Simulation summary

optB88-vdW//rev-vdW-DF2 predicts that the reaction CCHC(O)CHCC* → CCHC(O)CHC* + C* on Rh(211) (remark: not checked against measurements) has a reaction energy with each species adsorbed separately of -0.46 eV. DD-PBE0 on HSE06 geometries predicts that the Zn_{Si}–Ge_{Si} complex in diamond cubic silicon (space group No. 227) (charge 0, spin 1, about Cs symmetry, nucleus: Si with 4 Si at 2.36 Å, 3.83 Å from the atom with the most spin, mean of 2 alike) (remark: the ground state is unsure) has a Voronoi spin population of the atom of 0.034 electrons. DD-PBE0 on HSE06 geometries predicts that the point defect Al_{La} in hexagonal lanthanum(III) oxide (space group No. 164) (charge -1, spin 1/2, about Cs symmetry, nucleus: La with 7 O at 2.37 to 2.83 Å, 3.9 Å from the atom with the most spin) (remark: the cell is far too small for this state) has a Voronoi spin population of the atom of 0.054 electrons. harmonic transition-state theory on RPBE//rev-vdW-DF2 gives the decomposition of surface-bound SiCl3CH3 to surface-bound CH3 and SiCl3 on silicon-terminated NbSi2(10-12) (remark: a lower path, on which other bonds change too, may exist; only an estimate, as no saddle converged) a log10 of the backward rate constant in site⁻¹ s⁻¹ at 300 °C and unit coverages of -5.3 and a log10 of the reactive uptake coefficient per gas-surface collision at T = 300 °C of -24.3.